At the r2SCAN level, the Mg1 Nb1 Pt2 (110) surface (P4/mmm, No. 123) (film thickness 6.1 Å) shows a workfunction of 4.40 eV.
According to r2SCAN, the Br1 Cu1 O2 (112̄0) surface (R3̄m, No. 166) (film thickness 6.3 Å) (remark: doubtful) has a workfunction of 5.98 eV.
According to r2SCAN+SOC, the Ag2 Mg6 Pt1 (101̄1) surface (P3̄m1, No. 164) (film thickness 14.7 Å) has a workfunction of 3.39 eV.
At the r2SCAN+SOC level, the Mg1 Rh3 Y2 (101̄0) surface (P3̄m1, No. 164) (film thickness 8.1 Å) shows a workfunction of 3.41 eV.